Simulation summary

Crystal  Space group  Method  Transverse wave speed cT in a polycrystalline solid [km/s]  Debye temperature ΘD from the average sound velocity [K]
NiPt₅Fe₂  I4/mmm  PET-OMat-S (machine-learned potential)  2.366  322.1